DFT results

O'3-NaNiO2 (C2/m) by hybrid DFT (HSE06) -> magnetization M 0.25 μB/atom
Fe3Ni3C2 (C2), -4.5% uniaxial strain along [001] by revPBE -> magnetization M 0.77 μB/atom
CoNbP (Pnma) by DFT (PBE) -> magnetization M 0.00 μB/atom
NiPtFe (P3m1) by revPBE -> magnetization M 1.28 μB/atom